| Formula | Case | Theory | Remark | O 1s core-level binding energy shift relative to the O average in the defect-free film [eV] |
|---|---|---|---|---|
| non-crystalline In-Ga oxide of metal composition In:Ga = 2:1 | O atom (neighbours In at 2.00 Å (which has 5 O), In at 2.09 Å (5 O), In at 2.13 Å (6 O)), defect-free, quenched sample 7 | LAK ΔSCF on r²SCAN geometries | not checked against measurements; a learned potential made the glass | -0.54 |